- CaSn3As4 (space group R-3m): r2SCAN+rVV10 net magnetic moment μ 0.00 μB per atom
- Zr7Mo (space group Im-3m): PBE net magnetic moment μ 0.00 μB per atom